Calculated properties

MACE-MPA-0 (machine-learned potential) predicts that In$_3$N$_2$As [I$\bar{4}$m2, tetragonal] has a lowest optical phonon frequency at Γ (imaginary shown as negative) of 58.85 cm-1. PET-MAD-S 1.6 (machine-learned potential) predicts that GaAg$_2$Ca$_3$ [P4/mmm, tetragonal] has an average volume per atom of 24.7 Å³ per atom. optB88-vdW predicts that Cr$_2$CuS$_4$ [I4$_1$/amd, tetragonal] has a DOS near E$_F$ (about ±0.4 eV) of 0.411 states/eV per atom, a spin polarisation near the Fermi level of 79.76 % and a largest single-site spin moment (m$_{max}$) of 2.734 μ_B. hybrid DFT (HSE06) gives Ti$_4$K$_2$O$_9$ [C2/m, monoclinic] (-2.4% strain applied along the [010] axis) a largest K–ligand distance in the first coordination shell of 3.531 Å and an avg. transverse strain ε$_T$ of 0.830 %. PET-MAD-S 1.6 (machine-learned potential) gives CuAg$_3$F$_8$ [R$\bar{3}$m, rhombohedral] (remark: without LO-TO splitting) a highest Γ-point phonon frequency of 494 cm-1. DD-r2SCANH predicts that MnTiHfCa$_3$O$_9$ [P3m1, trigonal] has a theoretical energy gap of 3.85 eV. HSE06+D3(BJ) predicts that C$_{26}$H$_8$Br$_2$F$_{14}$N$_2$O$_4$ [P$\bar{1}$, triclinic] has an enthalpy of formation of -0.70 eV atom⁻¹. DFT-PBEsol gives Co$_2$Ni$_3$ [C2/c, monoclinic] a DOS near E$_F$ (about ±0.2 eV) of 1.121 states/eV per atom, a spin polarisation near the Fermi level of -69.15 %, a polycrystalline shear modulus in the Voigt-Reuss-Hill approximation of 106.2 GPa, a modulus of elasticity (Hill average) of 277.2 GPa, a largest single-site spin moment (m$_{max}$) of 1.703 μ_B and a Poisson's ratio (Hill) of 0.305. Experimentally, Co0.4Ni0.6 (alloy, Fm-3m) has a Young's modulus of 199.07 GPa (film, electrodeposited). DFT-PBEsol gives Cu$_4$Ti$_3$ [I4/mmm, tetragonal] (+0.75% strain applied along the [110] axis) an avg. transverse strain ε$_T$ of -0.175 %. DFT-PBEsol gives WCa$_3$O$_6$ [Fm$\bar{3}$m, cubic] an enthalpy of formation of -2.65 eV atom⁻¹. Experimentally, WCa3O6 (P21/c) has a formation enthalpy of -2933 kJ/mol (298 K). DFT (r2SCAN) predicts that TlCdCrBr6 [P312] (remark: doubtful: it includes the strain energy of another functional's geometry) has an enthalpy of formation of -1.15 eV atom⁻¹. hybrid DFT (HSE06) predicts that ZnPbSe$_2$ [I$\bar{4}$2d, tetragonal] has a theoretical lowest direct band-gap energy E$_{dir}$ of 1.884 eV. hybrid DFT (HSE06) gives GaIr$_2$Fe$_4$Si [P$\bar{4}$m2, tetragonal] a theoretical energy gap of 0.00 eV. SevenNet-l3i5 (machine-learned potential) predicts that AlCdZr$_2$ [P4/mmm, tetragonal] (remark: without LO-TO splitting) has a highest Γ-point phonon frequency of 313 cm-1. PET-OMAD-S+D3(BJ) (machine-learned potential) gives Mo$_3$S$_2$Te$_4$ [P3m1, trigonal] an average volume per atom of 21.1 Å³ per atom. vdW-DF2 predicts that NiTi$_4$InSe$_8$ [F$\bar{4}$3m, cubic] (remark: doubtful) has an enthalpy of formation of -0.92 eV atom⁻¹. DFT-PBEsol gives VNbLi$_2$S$_4$ [P$\bar{6}$m2, hexagonal] a mass per unit volume of 4.045 g/cc, a mean NN distance of 2.440 Å, a lattice constant a of 3.268 Å, a unit-cell edge length c of 12.69 Å and a ⟨d⟩ from the S site to its 6 NNs of 2.466 Å. LDA (VWN) predicts that W$_5$Mo$_4$ [C2/m, monoclinic] has a DOS near E$_F$ (about ±0.2 eV) of 0.549 states/eV per atom. DFT (r2SCAN) predicts that NbGaO$_4$ [C2/m, monoclinic] (biaxially strained by +1.5% in the (001) plane) (remark: doubtful) has a harmonic mean of the directional hole effective masses of 2.600 m0. OFR2 gives Ir5Ni4 [I4/mmm] (on the lattice of Co5Ni4) a DOS near E$_F$ (about ±0.2 eV) of 1.369 states/eV per atom. vdW-DF2 predicts that Cd$_3$Sn$_2$S$_3$Se$_2$ [Imm2, orthorhombic] (remark: doubtful: it includes the strain energy of another functional's geometry) has an enthalpy of formation of -0.62 eV atom⁻¹. DFT-PBEsol predicts that Co2PtAl4 [R-3m] (R-3m order with 50% unlike pairs) has a DOS near E$_F$ (about ±0.4 eV) of 0.470 states/eV per atom and an energy relative to the R$\bar{3}$m ordering with 100% unlike pairs of -42.45 meV/atom. DFT-PBEsol predicts that BiTh [R$\bar{3}$m, rhombohedral] (+1% strain applied along the [0001] axis) (remark: doubtful) has a ΔE vs. the undeformed cell of 0.778 meV/atom. DFT (r2SCAN) gives La$_6$SbBi$_5$ [C2/m, monoclinic] (+0.75% strain applied along the [100] axis) a DOS near E$_F$ (about ±0.4 eV) of 0.120 states/eV per atom, a ΔE vs. the undeformed cell of 0.385 meV/atom and an applied uniaxial stress (σ > 0 for tension) of 0.463 GPa.